At the rev-vdW-DF2//r²SCAN+rVV10 level, the reaction [C2H3O2]* + Mo(cht)(CO)3 → [C2H3O2]Mo(cht)(CO)2* + CO (Mo(cht)(CO)3 = tricarbonyl(cycloheptatriene)molybdenum) at a full inhibitor layer of acetic acid (bound by AcOH + OH* → C2H3O2* + H2O; 3.4 per nm²) on a-SiO2 with a surface OH coverage of 4.1 per nm² (supercell area of 1.45 nm²) (remark: not checked against measurements; an unconfirmed saddle; one patch of a glass that a learned potential made; the slab has a lower form) shows a transition-state energy referenced to the reactants at infinite separation of 0.91 eV and an energy barrier with respect to the adsorbed state of 1.54 eV.

At the rev-vdW-DF2//r²SCAN+rVV10 level, the reaction Mo(CO)6 → Mo(CO)5* + CO* at a full inhibitor layer of bis(dimethylamino)dimethylsilane (bound by SiMe2(NMe2)2 → SiC4H12N* + C2H6N*; 1.3 per nm²) on bare W(110) (1.48 nm² cell) (remark: not checked against measurements; other bonds change too; the inhibitors move aside, over an unknown barrier; the top may be a constrained point on the way into the layer) shows a transition-state energy referenced to the reactants at infinite separation of 0.12 eV and an increase in TS energy caused by the inhibitor, relative to the uninhibited surface, each at its best site of 4.97 eV.

At the rev-vdW-DF2//r²SCAN+rVV10 level, the reaction [C6H5N]H* + Mo(NMe2)4 → [C6H5N]Mo(NMe2)3* + HNMe2 (Mo(NMe2)4 = tetrakis(dimethylamido)molybdenum) at a full inhibitor layer of aniline (bound by aniline + OH* → C6H6N* + H2O; 4.5 per nm²), less one molecule per cell, on a-Al2O3 with a surface OH coverage of 7.2 per nm² (supercell area of 1.11 nm²) (remark: not checked against measurements; an unconfirmed saddle; its electronic state is in doubt; one patch of a glass that a learned potential made; the slab has a lower form) shows a transition-state energy referenced to the reactants at infinite separation of 1.92 eV and an energy barrier with respect to the adsorbed state of 2.53 eV.

According to optB88-vdW//r²SCAN+rVV10, the reaction HfCl4 → HfCl3* + Cl* at a full inhibitor layer of N,N-dimethylaniline (bound by PhNMe2 → C8H10N* + ½ H2; 1.9 per nm²), less one molecule per cell, on clean Ru(0001) surface (supercell area of 1.57 nm²) (remark: not checked against measurements; from a constrained structure, not a true saddle) has a transition-state energy referenced to the reactants at infinite separation of -2.74 eV, an energy barrier with respect to the adsorbed state of 0.09 eV and an increase in TS energy caused by the inhibitor, relative to the uninhibited surface, each at its best site of -0.49 eV.